DFT results

crystal & space group & case & functional & remark & result \\
\hline
Mg2SiO4 & I-42d & - & r2SCAN meta-GGA & - & ΔE relative to Fd-3m 10.41 meV atom⁻¹ \\
InBN2 & P-4m2 & at 4.5 GPa & HSEsol & - & calculated lowest direct band-gap energy E_dir 2.016 eV \\
SrCuCl4 & I4/mcm & - & GGA-PBEsol & not the ground state & Voigt–Reuss–Hill shear modulus 10.33 GPa; Young's modulus (Voigt–Reuss–Hill average) 28.47 GPa; C11 54.29 GPa; C12 28.63 GPa; C13 29.06 GPa; C33 68.97 GPa \\
Zr4SiC2Sb & P-6m2 & - & GGA-PBEsol & - & compression modulus 154 GPa \\
Mg2YSi2 & C2/m & - & HSE06 hybrid DFT & - & calculated bandgap energy 0.00 eV \\
GaAlPAs & R3m & -2% uniaxial strain along [0001] & r2SCAN meta-GGA & without LO-TO splitting & maximum zone-center phonon frequency (no LO-TO splitting) 445 cm^-1 \\
Pb4SnSe2Te3 & R3m & - & AM05 & doubtful & average electron effective mass 0.12 m0 \\
Tl2SbBi & I-42d & - & GGA-PBEsol & - & volume 38.5 Å³ per atom \\
GaTlPAs & R3m & lattice parameters set to InGaPAs values & GGA-PBEsol & - & lowest optical phonon frequency at Γ (imaginary shown as negative) 26.39 cm^-1 \\
AgCuMo5Ti & Pmm2 & - & HSE03 & - & electronic density of states near the Fermi level (within about 0.2 eV) 0.905 states/eV per atom \\
In2Sc3YN6 & P3m1 & - & r2SCAN+D3(BJ)-ATM+SOC & - & formation energy per atom -1.43 eV atom⁻¹ \\
Ga2PtRhTi2 & P-6m2 & +1.6% biaxial strain parallel to (0001) & GGA-PBEsol & - & volume 14.8 Å³ per atom \\